Simulation summary

YScGaN3 in P3m1, -2.4% biaxial strain in the (0001) plane by GGA-PBEsol -> energy relative to the unstrained cell 19.45 meV/atom, mean in-plane stress, positive in tension -11.43 GPa
Pt5Al3 in Pbam, -2.4% biaxial strain in the (001) plane by PET-OMat-S (machine-learned potential) -> energy relative to the unstrained cell 12.94 meV/atom, mean in-plane stress, positive in tension -5.935 GPa